Computed values

Calculations on TaWMo2S8 (space group Imm2, #44) (biaxially strained by +1.2% in the (010) plane) with r2SCAN+D3(BJ) yield a distance from Ta to its farthest first-shell neighbor of 2.459 Å and an out-of-plane strain ε_⊥ for the (010) orientation of -0.348 %.